[optB88-vdW//rev-vdW-DF2] the reaction HCOOH* → HCO* + OH* on Ru(10-15) precovered with 8.9 CO per nm², 1.35 nm² cell (remark: the same calculation in rev-vdW-DF2 missed its lab check on clean surfaces' barriers; the barrier may be too high, as the path starts above the reactants' lowest state; the layer rearranges into a higher form than its reference, and a lower one may exist; the search may have missed a lower arrangement of the layer; any barrier to entering the layer is left out): transition-state energy relative to the gas-phase reactant = 0.22 eV
[optB88-vdW//rev-vdW-DF2] reaction Rh(CH2CHCHCH2)(Cp)* → Rh(Cp)* + CH2CHCHCH2* on Rh(111) precovered with 10.2 O per nm², surface cell area 1.57 nm² (remark: the same calculation in rev-vdW-DF2 missed its lab check on clean surfaces' barriers; any barrier to entering the layer is left out; DFT didn't follow the whole path): transition-state energy relative to the gas-phase reactant = -0.87 eV
[rev-vdW-DF2] reaction Mo(CH2CHCH2)Cp(CO)2* → MoCp(CO)2* + CH2CHCH2* on Mo(321) precovered with 1.8 (Cp) per nm², surface cell area 1.67 nm² (remark: this method missed its lab check on clean surfaces' barriers; the barrier may be far too high, as the path may not begin at the reactant's lowest pose; DFT didn't follow the whole path): transition-state energy relative to the gas-phase reactant = -4.30 eV
[r2SCAN+rVV10//rev-vdW-DF2] reaction Ir(EtCp)(cod)* → Ir(EtCp)* + cod* on Ir(211) precovered with 1.1 (EtCp) per nm², 1.82 nm² cell, cod: 1,5-cyclooctadiene (remark: the same calculation in rev-vdW-DF2 missed its lab check on clean surfaces' barriers; the layer rearranges into a higher form than its reference, and a lower one may exist; close to its periodic image, so may depend on the cell's size; the search may have missed a lower arrangement of the layer; only an estimate, as no saddle converged): transition-state energy relative to the gas-phase reactant = -3.37 eV